MoO6Y2 in C2/c was studied in PBEsol-1/2, where its excess of the least direct gap over the band gap in PBEsol-1/2 equals 0.00 eV. CrVO4-type indium(III) phosphate was studied in PBEsol-1/2, where its excess of the least direct gap over the band gap in PBEsol-1/2 equals 0.23 eV.